Computed values

Compound & Space group & System & Functional & Remark & Result \\
\hline
AlSc & No. 221 & lanthanum diffusing by the vacancy mechanism, Sc sublattice, paired with V_Sc, rich limits at the elemental references or the onset of spontaneous vacancy formation, other compounds not considered & r²SCAN & this method missed its lab check; the whole cell distorts, so it may depend on the cell's size; may not be converged with the cell's size; an upper bound; diffusion in real samples may be far faster & activation energy of diffusion with equilibrium vacancies, Sc-rich 2.85 eV; activation energy of diffusion with equilibrium vacancies, Al-rich 1.87 eV \\
NiSi (nickel monosilicide) & No. 62 & platinum diffusing by the vacancy mechanism, solute Pt substituted for Si plus an Si vacancy as the starting pair, whose minimum-energy configuration has Pt on the Ni site, b < a < c, rich conditions bounded by the pure elements or by vacancies forming spontaneously, ignoring competing phases & optB86b-vdW on r2SCAN geometries & the same calculation in r2SCAN missed its lab check; may not be converged with the cell's size; diffusion in real samples may be far faster & activation energy of diffusion with equilibrium vacancies, Ni-rich 1.84 eV; activation energy of diffusion with equilibrium vacancies, Si-rich 2.82 eV \\
MoC (molybdenum monocarbide) & No. 187 & nickel diffusing by the vacancy mechanism, C sublattice, paired with V_C, rich limits at the elemental references or the onset of spontaneous vacancy formation, other compounds not considered & RPBE on r2SCAN geometries & the same calculation in r2SCAN missed its lab check; diffusion in real samples may be far faster & activation energy of diffusion with equilibrium vacancies, Mo-rich 2.96 eV; activation energy of diffusion with equilibrium vacancies, C-rich 3.33 eV \\
Mo (molybdenum) & No. 229 & lanthanum diffusing by the vacancy mechanism, Mo-site substitutional–vacancy pair, vacancy also on the Mo site & PBEsol on r2SCAN geometries & the same calculation in r2SCAN missed its lab check on differences between solutes & intrinsic diffusion activation energy (equilibrium vacancies) 3.91 eV; activation energy of diffusion at a fixed vacancy concentration 0.93 eV \\
TaN (tantalum nitride) & No. 187 & gallium diffusing by the vacancy mechanism, N sublattice, paired with V_N, rich limits at the elemental references or the onset of spontaneous vacancy formation, other compounds not considered & RPBE on r2SCAN geometries & the same calculation in r2SCAN missed its lab check; may not be converged with the cell's size; diffusion in real samples may be far faster & activation energy of diffusion with equilibrium vacancies, Ta-rich 5.27 eV; activation energy of diffusion with equilibrium vacancies, N-rich 7.16 eV \\
RuSi (ruthenium monosilicide) & No. 221 & osmium diffusing by the vacancy mechanism, initial Os substitution on the Si sublattice with an Si vacancy, most stable pair places Os on a Ru site, chemical-potential bounds set by the pure elements or zero vacancy formation energy, no other compounds considered & optB86b-vdW on r2SCAN geometries & the same calculation in r2SCAN missed its lab check; may not be converged with the cell's size; diffusion in real samples may be far faster & activation energy of diffusion with equilibrium vacancies, Ru-rich 1.12 eV; activation energy of diffusion with equilibrium vacancies, Si-rich 1.72 eV \\
NbAl$_3$ (niobium trialuminide) & No. 139 & molybdenum diffusing by the vacancy mechanism, initial Mo substitution on the Al sublattice with an Al vacancy, most stable pair places Mo on a Nb site, chemical-potential bounds set by the pure elements or zero vacancy formation energy, no other compounds considered & r²SCAN & this method missed its lab check; an upper bound; diffusion in real samples may be far faster & activation energy of diffusion with equilibrium vacancies, Nb-rich 2.54 eV; activation energy of diffusion with equilibrium vacancies, Al-rich 3.18 eV \\
CuAl2 & I4/mcm & Ir migration by the vacancy mechanism, starting from Ir on Al's site and a vacancy of Al, whose lowest pair has Ir moved to Cu's site, rich limits set by the pure elements or spontaneous vacancies, ignoring other compounds & r²SCAN & this method missed its lab check; a lower, disordered structure isn't counted; diffusion in real samples may be far faster & activation energy of diffusion with equilibrium vacancies, Cu-rich 1.99 eV; activation energy of diffusion with equilibrium vacancies, Al-rich 2.24 eV \\
V$_2$N (divanadium nitride) & No. 162 & germanium diffusing by the vacancy mechanism, substitutional on the V site, paired with a V vacancy, chemical potentials limited by the elemental phases or spontaneous vacancy formation, competing compounds neglected & r²SCAN & this method missed its lab check; diffusion in real samples may be far faster & activation energy of diffusion with equilibrium vacancies, V-rich 4.91 eV; activation energy of diffusion with equilibrium vacancies, N-rich 3.27 eV \\
Nb$_4$N$_3$ & No. 139 & tantalum diffusing by the vacancy mechanism, Nb sublattice, paired with V_Nb, rich limits at the elemental references or the onset of spontaneous vacancy formation, other compounds not considered & optB86b-vdW on r2SCAN geometries & the same calculation in r2SCAN missed its lab check; diffusion in real samples may be far faster & activation energy of diffusion with equilibrium vacancies, Nb-rich 5.35 eV; activation energy of diffusion with equilibrium vacancies, N-rich 3.34 eV \\
Al$_3$Ru$_2$ & No. 139 & zirconium diffusing by the vacancy mechanism, initial Zr substitution on the Ru sublattice with an Ru vacancy, most stable pair places Zr on an Al site, chemical-potential bounds set by the pure elements or zero vacancy formation energy, no other compounds considered & optB86b-vdW on r2SCAN geometries & the same calculation in r2SCAN missed its lab check; diffusion in real samples may be far faster & activation energy of diffusion with equilibrium vacancies, Ru-rich 5.05 eV; activation energy of diffusion with equilibrium vacancies, Al-rich 3.38 eV \\
TaTiN$_2$ & No. 141 & silver diffusing by the vacancy mechanism, ordered alloy, substitutional on the N site, paired with a N vacancy & optB86b-vdW on r2SCAN geometries & the same calculation in r2SCAN missed its lab check; diffusion in real samples may be far faster & diffusion activation energy at the equilibrium vacancy concentration, N$_2$ reference 4.70 eV \\